When silicon at the Σ11 (332)[1-10] symmetric tilt boundary of body-centered cubic W (solute on the W site 1.9 Å away from the interface plane, boundary area of 0.94 nm² per solute atom) is calculated with r2SCAN meta-GGA (remark: this method missed its lab check), the energy of the segregated solute minus that of the solute on a substitutional site in bulk W is -0.93 eV.